Ba₂IrO₄ (I4/mmm), K on the Ba site, 1 in 10 / DFT-PBEsol / substitution energy: 2.58 eV
Ag₆GeSO₈ (I4₁/amd), Pb on the Ag site (4-fold site), 1 in 12 / mBEEF (remark: doubtful: it includes the strain energy of another functional's geometry) / substitution energy: -1.24 eV
BC8 silicon, substitutional Zn impurity, 1 in 64 / DFT-r2SCAN / substitution energy: 1.02 eV
Rb₂ZnP₂Se₆ (P1̄), Cl on the Se site (site 5 of 6), 1 in 24 / DFT-HSE06 (remark: doubtful: it includes the strain energy of another functional's geometry) / substitution energy: 0.14 eV
W₄MoGe₅Si₅ (P1), Al on the Ge site (next to 2 Ge, 3 Si and 5 W), 1 in 10 / PET-MAD-S 1.6 (machine-learned potential) / substitution energy: -0.86 eV
HgZnS₂ (P4̄m2), P on the S site, 1 in 16 / DFT (LDA) / substitution energy: 1.87 eV
Y₆ZnTe₃S₂ (C2/m), Se on the S site, 1 in 6 / DFT-HSE06 / substitution energy: 0.32 eV
SrAuSi (P6̄m2), Sn on the Si site, 1 in 8 / DFT-HSE06 (remark: doubtful: it includes the strain energy of another functional's geometry) / substitution energy: -0.21 eV
Al₅PSb₄ (Cm), Ge on the P site, 1 in 5 / DFT (LDA) (remark: doubtful: it includes the strain energy of another functional's geometry) / substitution energy: 1.39 eV
Mo₄S₃SeTe₄ (P3m1), Br on the Te site (site 1 of 4), 1 in 12 / r2SCAN+rVV10 / substitution energy: -0.10 eV
H₆AlO₄I (C2/c), Ge on the Al site, 1 in 4 / PBEsol+D3(BJ) (remark: doubtful: it includes the strain energy of another functional's geometry) / substitution energy: 5.87 eV
YIrGa (Pnma), Ti on the Y site, 1 in 8 / DFT-HSE06 / substitution energy: 0.92 eV
BaH₅O₃Br (P4/nmm), Cl on the O site (1-fold site), 1 in 12 / r2SCAN+D3(BJ)-ATM / substitution energy: 3.44 eV
Ca₂Ni₃ZnSi₄ (C222), Pd on the Ni site (4-fold site), 1 in 9 / DFT-PBEsol / substitution energy: -0.61 eV
SnPSe₃ (P2₁/c), S on the Se site (site 2 of 3), 1 in 24 / DFT-r2SCAN / substitution energy: -0.21 eV
SrZn4Si3 (P4/mmm), Ba substituting for Sr, 1 in 4 / PET-MAD-S 1.6 (machine-learned potential) / substitution energy: -0.04 eV
MgSc₂Ir (Fm3̄m), Hf on the Sc site, 1 in 16 / DFT-r2SCAN / substitution energy: 0.17 eV
TiSn₃S₄Te₄ (C2/m), Cl on the S site, 1 in 12 / SevenNet-l3i5 (machine-learned potential) / substitution energy: -1.26 eV
bismuth-I, substitutional Ag impurity, 1 in 32 / SevenNet-l3i5 (machine-learned potential) / substitution energy: 0.55 eV
La2Cu2O5 (P42/m), Zr substituting for La, 1 in 8 / PET-OMat-S (machine-learned potential) / substitution energy: 0.09 eV
Hf₂ZrC₂ (R3̄m), Sc on the Zr site, 1 in 7 / rev-vdW-DF2 (remark: doubtful: it includes the strain energy of another functional's geometry) / substitution energy: 0.67 eV
PdTe₂ (palladium ditelluride) (P3̄m1), Zr on the Pd site, 1 in 9 / DFT-r2SCAN / substitution energy: -0.81 eV
Y₂FeIr₄P₃ (C222), Ru on the Ir site (site 2 of 3), 1 in 12 / DFT-HSE06 / substitution energy: -0.26 eV
PdNi₇Ge₄ (Pm), Ir on the Ni site (site 2 of 7), 1 in 14 / PET-OMat-S (machine-learned potential) / substitution energy: 0.31 eV